Relaxed structures from a DFT study of these cases:
- an O vacancy with added H near the interface of HfO2/SiO2 on Si(001) (model 2)
- an O vacancy near the interface of HfO2/SiO2 on Si(001) (model 2)

They can include metastable forms and reference structures, such as a clean host or a free molecule. Learned potentials proposed many of the starting structures, and made any amorphous part.

A periodic cell (H5Hf33O130Si122, net moment 1 μB), relaxed in r2SCAN:
290
Lattice="10.8885 0 0 0 10.8885 0 -0.2638 -0.329 39.0348" pbc="T T T"
O 7.941 7.987 0.186
O 2.736 8.065 0.236
O 2.653 2.577 0.339
Si 7.346 1.626 0.636
Si 1.645 6.892 0.588
Si 9.016 9.173 0.56
Si 1.565 1.425 0.738
Si 8.963 3.438 0.723
Si 6.832 6.88 0.68
Si 3.834 9.188 0.738
Si 3.738 3.709 0.793
Si 10.77 8.02 1.735
Si 5.453 2.522 1.855
Si 8.018 5.238 1.912
Si 10.761 2.531 1.961
Si 2.661 10.726 2.039
Si 8.084 10.758 2.041
Si 2.612 5.313 2.063
Si 5.357 8.032 2.08
Si 9.453 6.639 3.205
Si 4.081 1.205 3.316
Si 1.198 3.945 3.343
Si 6.682 3.918 3.327
Si 1.208 9.339 3.267
Si 9.506 1.149 3.395
Si 4.011 6.631 3.406
Si 6.688 9.435 3.401
Si 2.652 2.579 4.639
Si 8.103 8.006 4.634
Si 8.085 2.556 4.669
Si 5.352 5.254 4.735
Si 10.752 5.314 4.685
Si 2.593 8.011 4.669
Si 10.83 10.679 4.734
Si 5.338 10.756 4.768
Si 1.314 1.2 6.028
Si 9.415 3.931 6.049
Si 6.736 6.649 6.028
Si 1.252 6.651 6.044
Si 6.729 1.227 6.075
Si 3.974 3.915 6.079
Si 9.434 9.341 6.067
Si 3.949 9.366 6.062
Si 5.364 2.576 7.433
Si 10.815 2.562 7.374
Si 2.611 5.298 7.413
Si 8.066 5.293 7.413
Si 5.342 7.995 7.386
Si 10.796 7.992 7.425
Si 2.624 10.737 7.432
Si 8.071 10.727 7.413
Si 4.005 1.201 8.771
Si 9.447 1.212 8.753
Si 1.259 3.927 8.766
Si 6.717 3.952 8.8
Si 9.428 6.639 8.779
Si 3.979 6.655 8.783
Si 6.704 9.349 8.757
Si 1.259 9.365 8.784
Si 2.65 2.581 10.098
Si 8.128 2.603 10.129
Si 10.772 5.273 10.128
Si 8.068 7.999 10.125
Si 5.351 10.71 10.107
Si 10.748 10.698 10.118
Si 5.335 5.298 10.15
Si 2.631 8.031 10.154
Si 1.254 1.198 11.377
Si 6.751 1.191 11.398
Si 3.991 3.92 11.509
Si 1.217 6.656 11.469
Si 6.713 6.659 11.507
Si 4.005 9.396 11.527
Si 9.388 9.351 11.53
Si 9.455 3.959 11.575
Si 2.576 -0.099 12.777
Si -0.001 2.53 12.805
Si 5.422 2.512 12.759
Si 2.585 5.301 12.794
Si 8.025 10.76 12.838
Si 8.033 5.312 12.923
Si 10.732 7.965 12.874
Si 5.402 8.053 12.877
Si 9.474 1.194 14.13
Si 3.956 1.275 14.108
Si 3.983 6.657 14.115
Si 1.253 9.381 14.12
Si 6.7 3.835 14.232
Si 1.355 3.863 14.208
Si 6.666 9.494 14.321
Si 9.335 6.694 14.362
Si 4.932 4.913 15.323
Si 3.344 3.16 15.378
Si 10.512 4.917 15.368
Si 2.817 8.217 15.39
Si 8.346 2.694 15.511
Si 10.629 10.549 15.452
Si 4.888 10.558 15.525
Si 8.285 8.464 15.673
O 9.409 3.85 15.967
O 3.868 9.349 15.985
O 9.509 9.49 16.067
H 0.378 0.305 16.639
O 0.438 5.349 16.701
H 5.263 5.257 16.741
O 2.107 7.496 16.679
O 5.127 0.457 17.012
O 7.915 1.947 16.95
O 3.706 2.734 17.013
O 7.559 8.291 17.175
Si 1.187 6.481 17.502
Si 4.507 1.662 17.86
O 0.017 7.353 18.206
Si 7.702 1.4 18.424
O 2.113 5.624 18.542
O 7.572 10.687 18.513
Si 7.583 9.052 18.595
O 6.051 2.055 18.746
O 3.904 7.41 19.088
O 3.572 1.48 19.184
O 8.889 8.587 19.445
O 4.156 9.944 19.399
O 6.328 8.526 19.51
O 8.651 2.016 19.565
H 5.929 2.484 19.62
Si 10.351 7.886 19.601
Si 3.065 6.166 19.702
Si 4.757 8.524 19.879
O 4.175 5.133 20.242
Si 3.624 0.289 20.259
O 0.575 8.764 20.316
O 10.482 3.79 20.571
O 9.977 6.576 20.561
O 6.788 5.79 20.747
Si 9.675 2.39 20.831
O 2.035 6.55 20.929
O 2.227 -0.146 20.982
O 10.739 1.132 21.008
Si 5.428 5.098 21.265
O 4.263 8.361 21.437
O 4.608 0.68 21.465
O 5.615 3.526 21.599
Hf 8.276 6.693 21.689
Hf 1.951 8.486 21.742
O 6.989 10.448 21.721
Hf 0.265 5.24 21.829
Si 1.014 0.525 21.95
O 8.777 2.439 22.185
O 9.123 8.62 22.238
Si 5.697 0.193 22.523
O 6.835 7.939 22.642
Si 7.722 9.338 22.668
O 0.67 10.004 22.718
O 9.204 5.431 22.809
O 5.094 5.698 22.79
O 1.671 1.573 22.94
O 0.578 7.345 22.987
O 0.013 3.704 23.063
O 2.053 5.02 23.133
O 6.088 1.474 23.449
O 2.933 8.187 23.545
Hf 5.418 3.516 23.583
Hf 4.933 7.702 23.631
O 5.385 9.959 23.679
Hf 9.138 3.328 23.934
Hf 1.64 3.194 24.13
Hf 10.375 8.855 24.066
O 8.15 10.052 24.056
O 3.705 2.787 24.293
O 7.202 3.96 24.253
Hf 1.966 6.556 24.487
O 8.951 7.722 24.997
Hf 6.71 0.362 25.227
O -0.111 2.408 25.211
O 3.838 6.512 25.161
O 8.282 1.848 25.261
O 6.155 7.492 25.286
O 0.653 5.211 25.35
O 0.092 10.251 25.439
O 0.663 7.819 25.627
O 5.231 4.322 25.846
O 9.098 4.478 25.901
O 2.072 3.336 26.141
Hf 9.976 6.331 26.134
O 5.848 1.906 26.151
Hf 9.821 0.826 26.293
Hf 3.932 2.667 26.419
Hf 7.178 3.571 26.39
O 5.734 9.993 26.433
Hf 7.487 8.533 26.48
O 8.231 10.461 26.538
Hf 5.177 6.24 26.753
Hf 0.246 3.699 27.03
O 3.321 0.872 27.18
Hf 1.24 9.454 27.184
O 3.111 8.702 27.271
O 6.861 5.21 27.515
O 8.954 7.522 27.497
O 9.736 2.329 27.679
O 0.06 0.054 27.894
O -0.15 5.542 27.867
O 6.235 7.736 27.858
Hf 4.526 10.049 28.133
O 3.821 6.089 28.222
O 7.249 2.773 28.29
O 3.869 3.363 28.322
O 1.128 2.683 28.517
O 0.755 8.043 28.495
Hf 2.842 1.706 29.144
O 6.466 10.05 29.083
Hf 2.732 7.596 29.235
O 2.357 10.201 29.159
Hf 9.923 7.118 29.309
O 4.644 0.807 29.364
Hf 10.486 1.368 29.454
Hf 7.175 4.465 29.518
O 8.611 0.708 29.604
Hf 6.617 1.243 29.553
O 8.882 5.423 29.736
O 4.422 8.551 29.657
Hf 6.374 8.063 29.927
Hf 4.111 4.645 29.995
O 5.908 5.968 29.977
O 8.515 8.366 30.099
O 5.674 3.142 30.253
O 1.438 1.22 30.51
O 2.697 5.941 30.49
O 2.911 3.152 30.807
O 10.49 10.412 30.785
O 10.471 2.825 31.04
O -0.158 6.432 31.002
O 1.864 8.194 31.035
Hf 1.622 10.163 31.182
Hf 8.511 10.281 31.245
O 7.856 3.785 31.36
O 7.038 1.079 31.49
Hf 9.704 4.704 31.568
O 6.751 9.201 31.667
Hf 1.37 2.688 32.027
O 3.378 10.393 32.029
O 4.939 4.679 32.124
Hf 1.565 6.513 32.239
Hf 6.16 2.836 32.319
O 0.818 4.566 32.462
O 5.436 7.367 32.517
O 1.116 0.695 32.908
O 4.738 1.563 32.897
Si 4.769 5.974 33.12
Si 6.186 8.697 33.115
O 8.847 10.326 33.211
Si 4.192 0.104 33.281
O 9.01 5.38 33.264
O 3.211 6.253 33.322
O 0.601 7.604 33.569
O 5.266 9.86 33.751
O 7.412 8.401 34.137
O 6.589 3.325 34.167
Si 1.661 0.895 34.426
O 1.587 2.596 34.361
O 3.15 0.32 34.543
O 5.637 5.761 34.452
Si 8.549 9.517 34.59
Si 9.255 5.144 34.836
O 10.202 3.81 34.969
Si 0.057 7.643 35.079
Si 6.413 4.545 35.194
O 9.925 8.9 35.199
Si 0.808 3.56 35.514
O 10.055 6.361 35.496
O 0.755 0.383 35.641
O 1.64 4.899 35.738
O 7.892 4.985 35.675
O 7.894 10.369 35.815
O 1.351 7.539 36.083
O 5.494 4.262 36.485
Si 1.942 6.163 36.739
O 0.733 2.656 36.846
O 3.559 6.173 36.912
Si 0.224 1.119 37.003
O 9.512 1.071 37.068
Si 8.341 -0.034 37.296
Si 4.69 5.179 37.548
O 7.114 0.672 38.108
O 1.152 5.88 38.139
O 8.987 9.637 38.169
O 0.843 0.453 38.325
H 9.076 3.492 38.37
O 5.762 6.052 38.382
O 3.931 4.102 38.455
H 4.202 9.456 38.566

A periodic cell (H5Hf33O130Si122, charge -1), relaxed in r2SCAN:
290
Lattice="10.8885 0 0 0 10.8885 0 -0.2638 -0.329 39.0348" pbc="T T T"
O 7.91 7.956 0.208
O 2.693 8.038 0.284
O 2.627 2.548 0.365
Si 7.316 1.598 0.64
Si 1.602 6.859 0.603
Si 8.98 9.15 0.556
Si 1.539 1.385 0.717
Si 8.931 3.407 0.729
Si 6.801 6.847 0.687
Si 3.71 3.688 0.789
Si 3.805 9.153 0.751
Si 10.725 7.986 1.74
Si 5.417 2.487 1.852
Si 7.981 5.2 1.921
Si 10.727 2.482 1.952
Si 2.622 10.691 2.04
Si 8.041 10.722 2.046
Si 2.571 5.273 2.069
Si 5.323 7.99 2.092
Si 9.414 6.597 3.211
Si 4.043 1.167 3.313
Si 1.159 3.893 3.341
Si 6.642 3.874 3.328
Si 1.169 9.297 3.265
Si 9.469 1.106 3.394
Si 3.97 6.586 3.41
Si 6.651 9.393 3.408
Si 2.607 2.525 4.641
Si 8.058 7.954 4.64
Si 8.037 2.504 4.668
Si 5.305 5.2 4.735
Si 10.707 5.259 4.685
Si 2.545 7.961 4.669
Si 10.785 10.625 4.733
Si 5.289 10.708 4.768
Si 1.269 1.138 6.028
Si 9.364 3.875 6.047
Si 1.206 6.595 6.044
Si 6.687 6.591 6.028
Si 6.682 1.169 6.077
Si 3.927 3.86 6.078
Si 3.902 9.313 6.059
Si 9.392 9.284 6.069
Si 5.311 2.513 7.435
Si 10.755 2.49 7.365
Si 2.559 5.235 7.413
Si 8.01 5.231 7.417
Si 5.289 7.934 7.383
Si 10.745 7.926 7.434
Si 2.572 10.669 7.438
Si 8.022 10.661 7.415
Si 1.19 3.859 8.747
Si 3.95 1.136 8.773
Si 9.396 1.137 8.758
Si 6.666 3.88 8.806
Si 3.929 6.592 8.78
Si 9.369 6.572 8.788
Si 1.204 9.296 8.796
Si 6.653 9.278 8.757
Si 2.555 2.5 10.088
Si 8.075 2.523 10.14
Si 10.7 5.182 10.13
Si 5.31 10.645 10.106
Si 10.687 10.618 10.141
Si 5.281 5.232 10.152
Si 2.571 7.946 10.168
Si 8.005 7.926 10.15
Si 1.172 1.128 11.406
Si 6.713 1.109 11.418
Si 3.897 3.854 11.465
Si 1.14 6.555 11.469
Si 6.665 6.56 11.533
Si 3.964 9.323 11.509
Si 9.405 3.86 11.599
Si 9.325 9.276 11.568
Si 5.326 2.447 12.703
Si 2.488 5.198 12.809
Si 2.53 10.717 12.766
Si -0.079 2.434 12.89
Si 10.658 7.842 12.907
Si 5.355 7.976 12.875
Si 7.983 10.702 12.918
Si 7.989 5.205 12.974
Si 3.922 1.192 14.087
Si 3.868 6.614 14.061
Si 1.207 9.286 14.073
Si 6.488 3.827 14.194
Si 9.431 1.106 14.279
Si 1.29 3.758 14.286
Si 6.627 9.381 14.339
Si 9.291 6.547 14.444
Si 4.796 4.936 15.303
O 7.039 2.877 15.438
Si 3.355 3.06 15.429
Si 2.731 8.142 15.373
Si 10.49 4.785 15.527
Si 10.641 10.415 15.464
Si 4.855 10.47 15.522
Si 8.243 8.352 15.73
O 3.817 9.255 15.878
O 9.521 9.335 16.01
Si 8.473 2.368 16.062
O 9.439 3.696 16.16
H 0.415 0.125 16.657
H 5.209 5.258 16.697
O 2.033 7.466 16.664
O 0.49 5.282 16.77
O 3.872 2.646 16.949
O 5.08 0.304 16.963
O 7.541 8.254 17.216
Si 1.199 6.446 17.589
Si 4.773 1.636 17.848
Si 7.833 1.477 18.283
O 0.008 7.281 18.268
O 7.73 10.721 18.325
O 6.272 2.024 18.372
O 2.214 5.657 18.562
Si 7.647 9.122 18.604
O 3.782 1.514 19.141
H 6.268 4.23 19.063
O 4.049 7.397 19.137
O 8.983 8.686 19.39
O 4.187 9.959 19.407
O 8.788 2.053 19.472
O 6.403 8.651 19.55
Si 10.379 7.912 19.659
Si 3.177 6.166 19.755
Si 4.826 8.572 19.932
Si 3.721 0.354 20.248
O 4.23 5.07 20.227
O 0.654 8.777 20.296
Si 5.826 4.693 20.373
O 10.532 3.881 20.549
O 9.95 6.652 20.639
O 6.852 5.914 20.747
Si 9.737 2.464 20.785
O 2.284 -0.049 20.927
O 2.117 6.59 20.936
O -0.068 1.225 21
O 4.645 0.732 21.493
O 5.823 3.595 21.548
O 4.297 8.447 21.473
O 7.055 10.581 21.72
Hf 8.25 6.748 21.81
Hf 2.023 8.536 21.757
Si 1.095 0.599 21.928
Hf 0.285 5.309 21.868
O 8.818 2.516 22.125
O 9.142 8.709 22.214
Si 5.783 0.365 22.545
O 6.868 8.071 22.694
Si 7.762 9.466 22.673
O 0.739 10.07 22.686
O 1.758 1.625 22.942
O 9.239 5.465 22.877
O 0.046 3.736 23.047
O 0.598 7.417 22.981
O 2.058 5.098 23.148
O 5.135 5.871 23.142
Hf 5.432 3.919 23.444
O 6.154 1.625 23.478
O 2.958 8.225 23.566
Hf 4.979 7.737 23.67
O 5.513 10.126 23.719
Hf 9.134 3.382 23.893
Hf 10.391 8.941 24.032
O 8.268 10.168 24.047
Hf 1.684 3.255 24.109
O 3.781 3.018 24.253
O 7.221 4.069 24.262
Hf 1.992 6.626 24.52
O 8.969 7.792 24.975
Hf 6.714 0.471 25.202
O -0.098 2.463 25.184
O 8.298 1.937 25.265
O 6.181 7.557 25.347
O 0.669 5.272 25.367
O 3.761 6.63 25.37
O 0.127 10.312 25.419
O 0.667 7.881 25.636
O 5.274 4.438 25.931
O 9.128 4.527 25.901
O 2.084 3.346 26.129
Hf 9.977 6.391 26.116
O 5.879 1.97 26.232
Hf 9.844 0.887 26.26
Hf 4.002 2.816 26.347
Hf 7.202 3.648 26.38
Hf 7.523 8.626 26.473
O 5.758 10.08 26.454
O 8.258 10.54 26.534
Hf 5.203 6.342 26.802
Hf 0.248 3.76 26.99
O 3.378 1.02 27.236
O 3.133 8.843 27.248
Hf 1.231 9.463 27.164
O 8.999 7.613 27.491
O 6.93 5.291 27.552
O 9.764 2.368 27.664
O 0.099 0.105 27.881
O -0.173 5.593 27.862
O 6.307 7.826 27.88
Hf 4.534 10.182 28.113
O 7.288 2.853 28.315
O 3.907 3.551 28.293
O 3.867 6.253 28.317
O 1.13 2.801 28.523
O 0.78 8.044 28.494
Hf 2.921 1.945 29.107
O 6.513 10.175 29.085
O 2.336 10.079 29.206
Hf 9.959 7.15 29.292
Hf 2.754 7.776 29.299
O 4.631 0.891 29.432
Hf 10.542 1.435 29.421
Hf 7.201 4.543 29.512
Hf 6.63 1.326 29.558
O 8.646 0.823 29.655
O 4.488 8.684 29.667
O 8.915 5.471 29.769
Hf 6.424 8.171 29.894
Hf 4.156 4.833 29.996
O 5.968 6.085 30.016
O 8.577 8.465 30.091
O 5.671 3.259 30.258
O 1.538 1.305 30.459
O 2.752 6.095 30.568
O 2.923 3.33 30.79
O 10.529 10.519 30.802
O 10.521 2.895 31.03
O -0.14 6.473 31.023
O 1.83 8.275 31.122
Hf 1.661 10.248 31.166
Hf 8.553 10.348 31.221
O 7.87 3.842 31.385
O 7.009 1.156 31.506
Hf 9.717 4.748 31.585
O 6.793 9.238 31.686
Hf 1.417 2.771 31.992
O 3.404 10.428 32.069
O 4.961 4.801 32.152
Hf 6.152 2.92 32.296
Hf 1.565 6.568 32.268
O 0.823 4.615 32.509
O 5.356 7.489 32.633
O 1.152 0.796 32.892
O 4.676 1.687 32.893
Si 6.187 8.795 33.13
Si 4.743 6.059 33.178
O 8.883 10.37 33.218
Si 4.206 0.202 33.285
O 9.02 5.416 33.307
O 3.179 6.277 33.416
O 0.576 7.617 33.63
O 5.339 10.019 33.766
O 6.584 3.369 34.172
O 7.406 8.461 34.16
Si 1.677 0.961 34.412
O 1.597 2.651 34.405
O 5.62 5.816 34.511
O 3.162 0.385 34.566
Si 8.559 9.561 34.578
Si 9.238 5.174 34.872
O 10.176 3.834 35.037
Si 0.026 7.666 35.123
Si 6.4 4.578 35.196
O 9.905 8.931 35.252
Si 0.793 3.581 35.537
O 0.74 0.423 35.612
O 10.03 6.385 35.569
O 7.871 5.011 35.715
O 1.623 4.919 35.775
O 7.899 10.419 35.815
O 1.315 7.569 36.154
O 5.471 4.261 36.491
Si 1.908 6.18 36.759
O 0.724 2.671 36.881
Si 0.228 1.128 36.985
O 3.524 6.186 36.97
O 9.518 1.073 37.133
Si 8.338 -0.03 37.295
Si 4.658 5.165 37.542
O 7.101 0.658 38.122
O 1.117 5.86 38.164
O 8.953 9.624 38.184
O 0.858 0.426 38.299
H 9.038 3.472 38.38
O 5.726 6.024 38.406
O 3.909 4.081 38.462
H 4.173 9.413 38.578

A periodic cell (H5Hf33O130Si122, charge +1), relaxed in HSE06:
290
Lattice="10.8885 0 0 0 10.8885 0 -0.2638 -0.329 39.0348" pbc="T T T"
O 7.947 7.96 0.21
O 2.722 8.047 0.284
O 2.663 2.558 0.369
Si 1.633 6.876 0.622
Si 9.01 9.154 0.572
Si 1.574 1.406 0.743
Si 7.347 1.609 0.667
Si 6.834 6.86 0.692
Si 8.961 3.413 0.754
Si 3.745 3.692 0.809
Si 3.831 9.164 0.755
Si 10.76 8.001 1.756
Si 5.454 2.499 1.872
Si 8.015 5.216 1.928
Si 10.765 2.502 1.972
Si 2.659 10.704 2.048
Si 2.609 5.287 2.077
Si 5.357 8.006 2.091
Si 8.081 10.731 2.057
Si 9.451 6.611 3.215
Si 4.082 1.177 3.321
Si 6.684 3.891 3.337
Si 1.207 9.314 3.273
Si 9.512 1.117 3.399
Si 1.2 3.913 3.352
Si 4.014 6.6 3.413
Si 6.687 9.405 3.411
Si 2.653 2.544 4.641
Si 8.1 7.971 4.638
Si 8.088 2.521 4.665
Si 5.351 5.22 4.738
Si 10.751 5.281 4.687
Si 2.592 7.979 4.666
Si 10.83 10.644 4.738
Si 5.334 10.723 4.771
Si 1.316 1.159 6.023
Si 9.417 3.892 6.043
Si 1.254 6.616 6.039
Si 6.736 6.61 6.024
Si 6.731 1.19 6.067
Si 3.976 3.877 6.075
Si 3.948 9.327 6.056
Si 9.435 9.304 6.064
Si 5.367 2.535 7.424
Si 10.815 2.517 7.363
Si 8.064 5.25 7.405
Si 2.612 5.257 7.404
Si 5.34 7.953 7.376
Si 10.798 7.954 7.42
Si 2.621 10.693 7.425
Si 8.069 10.686 7.404
Si 9.446 1.168 8.738
Si 1.262 3.88 8.748
Si 6.702 9.303 8.741
Si 4.008 1.154 8.752
Si 6.719 3.906 8.791
Si 3.982 6.609 8.77
Si 9.43 6.593 8.762
Si 1.256 9.325 8.781
Si 2.65 2.527 10.082
Si 8.128 2.552 10.12
Si 10.771 5.219 10.108
Si 5.338 5.254 10.142
Si 8.065 7.948 10.11
Si 2.628 7.975 10.145
Si 5.35 10.663 10.091
Si 10.742 10.659 10.113
Si 6.754 1.134 11.383
Si 1.251 1.158 11.37
Si 1.219 6.586 11.45
Si 3.999 3.86 11.486
Si 6.722 6.603 11.497
Si 4.008 9.341 11.503
Si 9.384 9.299 11.512
Si 9.464 3.905 11.559
Si 0.008 2.491 12.819
Si 5.433 2.453 12.754
Si 2.585 5.236 12.786
Si 2.567 10.731 12.755
Si 8.018 10.701 12.84
Si 8.039 5.251 12.921
Si 10.73 7.9 12.853
Si 5.412 8 12.86
Si 9.482 1.138 14.114
Si 3.953 1.207 14.075
Si 3.998 6.585 14.075
Si 1.244 9.315 14.092
Si 1.354 3.83 14.248
Si 6.717 3.768 14.232
Si 6.649 9.436 14.324
Si 9.34 6.639 14.353
Si 4.947 4.854 15.297
Si 2.795 8.114 15.348
Si 3.376 3.08 15.394
Si 10.515 4.886 15.418
Si 10.632 10.487 15.435
Si 8.361 2.61 15.533
Si 4.843 10.489 15.525
Si 8.275 8.401 15.678
O 9.405 3.802 15.935
O 3.845 9.243 15.907
O 9.511 9.42 16.014
H 0.387 0.228 16.623
O 2.076 7.365 16.613
H 5.236 5.2 16.719
O 0.346 5.294 16.817
O 8.035 1.839 16.947
O 5.01 0.361 16.973
O 3.768 2.685 16.976
O 7.585 8.211 17.181
Si 1.16 6.447 17.538
Si 4.606 1.647 17.878
O 0.035 7.382 18.229
Si 7.549 1.349 18.403
O 7.55 10.606 18.473
O 6.048 1.98 18.594
O 2.072 5.615 18.607
Si 7.556 8.997 18.595
O 3.554 1.501 19.141
O 3.809 7.46 19.084
O 4.149 9.983 19.364
H 10.244 3.915 19.469
O 6.276 8.471 19.476
O 8.837 8.487 19.486
O 8.568 1.883 19.57
Si 10.348 7.882 19.632
Si 3.048 6.194 19.738
Si 4.71 8.559 19.848
Si 3.626 0.337 20.221
O 4.186 5.217 20.286
O 10.314 3.697 20.405
O 0.553 8.77 20.355
O 10.02 6.546 20.583
Si 9.531 2.248 20.826
O 6.805 5.75 20.839
O 2.218 -0.105 20.954
O 10.69 1.106 21.043
O 2.024 6.593 20.969
Si 5.392 5.157 21.364
O 4.213 8.446 21.408
O 4.59 0.659 21.464
Hf 8.271 6.719 21.697
Hf 1.998 8.568 21.742
O 7.012 10.439 21.669
O 5.492 3.609 21.766
Si 1.023 0.553 21.948
Hf 0.346 5.502 22.03
O 8.758 2.468 22.211
O 9.151 8.638 22.24
Si 5.724 0.183 22.463
O 6.868 7.976 22.656
Si 7.755 9.371 22.651
O 0.717 10.031 22.731
O 5.06 5.898 22.803
O 1.662 1.62 22.919
O 0.058 3.749 22.898
O 9.251 5.526 22.877
O 0.571 7.368 23.033
O 2.072 5.132 23.224
O 6.154 1.458 23.376
O 2.931 8.217 23.548
Hf 5.467 3.392 23.685
Hf 4.96 7.759 23.671
O 5.445 9.985 23.661
Hf 9.181 3.441 23.918
O 8.22 10.135 23.999
Hf 1.639 3.252 24.101
Hf 10.357 8.945 24.092
O 7.245 4.04 24.244
O 3.662 2.821 24.31
Hf 2.001 6.661 24.591
O 8.951 7.819 25.033
Hf 6.753 0.417 25.187
O 8.306 1.924 25.247
O -0.105 2.516 25.166
O 3.855 6.625 25.245
O 0.607 5.3 25.331
O 6.182 7.562 25.331
O 0.099 10.335 25.437
O 0.653 7.902 25.652
O 5.821 2.044 25.907
O 5.24 4.408 25.868
O 9.104 4.542 25.902
O 2.072 3.447 26.122
Hf 9.957 6.407 26.153
Hf 9.833 0.909 26.283
Hf 3.924 2.78 26.427
Hf 7.199 3.648 26.374
O 5.76 10.115 26.447
Hf 7.49 8.61 26.525
O 8.258 10.531 26.498
Hf 5.197 6.316 26.806
Hf 0.249 3.78 27.029
O 3.373 1.006 27.243
O 3.11 8.812 27.247
Hf 1.224 9.5 27.225
O 6.892 5.272 27.524
O 8.953 7.591 27.528
O 9.747 2.404 27.669
O 0.062 0.13 27.89
O -0.164 5.596 27.867
O 6.242 7.816 27.887
Hf 4.517 10.133 28.142
O 7.18 2.798 28.247
O 3.884 3.508 28.334
O 3.833 6.214 28.268
O 1.139 2.751 28.508
O 0.744 8.058 28.499
O 6.478 10.129 29.082
Hf 2.899 1.892 29.182
O 2.316 10.111 29.18
Hf 9.92 7.162 29.341
Hf 2.724 7.73 29.288
O 4.623 0.851 29.42
Hf 10.511 1.431 29.46
Hf 7.181 4.504 29.514
O 8.62 0.806 29.634
Hf 6.614 1.291 29.579
O 4.449 8.643 29.669
O 8.886 5.466 29.756
Hf 6.389 8.145 29.947
Hf 4.134 4.787 30.031
O 5.947 6.032 29.983
O 8.529 8.442 30.12
O 5.672 3.211 30.261
O 1.496 1.286 30.496
O 2.717 6.06 30.529
O 2.913 3.277 30.818
O 10.499 10.524 30.797
O 10.501 2.878 31.047
O -0.165 6.47 31.031
O 1.819 8.262 31.093
Hf 1.626 10.233 31.203
O 7.862 3.815 31.348
Hf 8.525 10.362 31.277
O 7.037 1.132 31.513
Hf 9.704 4.743 31.591
O 6.766 9.261 31.688
Hf 1.385 2.752 32.041
O 4.958 4.768 32.131
O 3.376 10.437 32.059
Hf 6.157 2.896 32.327
Hf 1.559 6.564 32.277
O 0.815 4.613 32.484
O 5.429 7.442 32.554
O 1.134 0.768 32.914
O 4.721 1.629 32.885
Si 4.773 6.043 33.149
Si 6.188 8.769 33.136
O 8.864 10.367 33.238
Si 4.193 0.17 33.293
O 9.003 5.382 33.295
O 3.214 6.298 33.346
O 0.597 7.621 33.623
O 5.281 9.942 33.763
O 6.573 3.371 34.174
O 7.409 8.458 34.153
Si 1.667 0.951 34.438
O 1.577 2.644 34.385
O 5.64 5.81 34.474
O 3.158 0.391 34.558
Si 8.555 9.555 34.612
Si 9.241 5.162 34.868
O 10.189 3.834 35.014
Si 0.042 7.661 35.123
Si 6.399 4.581 35.209
O 9.919 8.923 35.227
Si 0.794 3.584 35.55
O 10.03 6.385 35.528
O 0.756 0.415 35.639
O 7.876 5.002 35.702
O 1.623 4.92 35.778
O 7.899 10.399 35.839
O 1.327 7.552 36.138
O 5.466 4.284 36.483
Si 1.921 6.175 36.782
O 0.726 2.666 36.87
Si 0.232 1.125 37.014
O 3.536 6.177 36.968
O 9.525 1.063 37.111
Si 8.345 -0.033 37.325
Si 4.676 5.179 37.569
O 7.121 0.668 38.141
O 1.129 5.878 38.176
O 8.977 9.626 38.192
O 0.866 0.45 38.325
H 9.067 3.466 38.401
O 5.758 6.038 38.402
O 3.948 4.085 38.48
H 4.193 9.423 38.577
